Simulation summary

compound; symmetry; method; remark; hole effective mass (harmonic mean over directions) [m_0]
BaHF (barium hydride fluoride); F-43m, cubic; DFT-PBEsol; doubtful; 4.978
Al2MnTe4; Fmm2, orthorhombic; DFT-PBEsol; doubtful; 0.340